Computed values

Formula & Symmetry & Theory & Product of resistivity and electron mean free path along the least favourable axis [×10⁻¹⁶ Ω m²] & Degree of spin polarization of the current [%] \\
\hline
MnFe5Al6 & Cmmm & r2SCAN meta-GGA & 24.4 & -4 \\